Calculated properties

Q: What does DFT-PBEsol give for intermetallic Ru2CuNi in Pmmm, #47 (-1.5% equibiaxial strain in (001))?
A: The average volume per atom is 12.1 A^3/atom.